RPBE gives the (100) surface of inverse perovskite Ti3InN (remark: on the Ti2N side of (100), next to Ti) a RPBE energy barrier for N2 dissociation from the molecularly adsorbed state of 0.76 eV and an E_ads(dissociated N2, adjacent fragments, RPBE) of -1.91 eV. HSE06, as a correction to r²SCAN+rVV10 gives the (010) surface of AgCdAlTe3 in Cc a HSE06 ionization potential of the most stable surface of 5.48 eV and an E_vac − EC (HSE06) of 3.65 eV. r²SCAN+rVV10 predicts that La2ScSi2 in P4/mbm has an enthalpy of formation of -0.76 eV per atom. DFT (r2SCAN) gives the (021) surface of MoRh16Pt7 in Cm a surface energy σ of 2.50 J/m². HSE06+D3 gives W7MoS16 in R3m a mean atomic volume of 16.7 Å³ per atom. HSE06+D3 gives Ag2MgGeTe4 in I-42m an enthalpy of formation of -0.27 eV per atom. DFT (r2SCAN) predicts that a neutral missing Cu atom (v_{Cu}) in CuInTe2 in I-42d has a net magnetic moment of the vacancy supercell relative to the pristine supercell of 0.00 Bohr magnetons. DFT (r2SCAN) predicts that the (201) surface of BaTi4O6 in P4/mmm has a WF of 2.34 eV.